DFT results

With r²SCAN ΔSCF on r²SCAN+rVV10 geometries, we obtain for a surface Zn atom (bonded to 3 O, and to O of the adsorbate; 1.2 Å below the adsorbate-free surface's top heavy atom) beside the adsorbed product of the step O-SnCl3* + H2O → O-SnCl2(OH)* + HCl (earlier: SnCl4 binds at O-H and loses Cl as HCl) on ZnO(0001) (wurtzite, hydroxylated, 5.6 bridging OH/nm²) (coverage 0.92 per nm²) (remark: its lab check passed, but had no case like this; the slab has an unscreened polarization field; the slab's own field lowers the top's lines by roughly 0.2 eV against the substrate's; the product may have lower forms) a ΔBE(Zn 2p3/2) vs. the substrate peak of 0.25 eV and an initial-state component of the Zn 2p3/2 binding energy shift with respect to the substrate line of 0.05 eV.